{"formula": "wolframite indium tantalate (001)", "case": "5.2 Å film", "xc": "DFT (r2SCAN)", "surface energy [J/m²]": 1.41}
{"formula": "Co4HfZrSi4 (010)", "sg": "No. 12", "case": "3.7 Å film", "xc": "PET-OMat-S (machine-learned potential)", "surface energy [J/m²]": 2.25}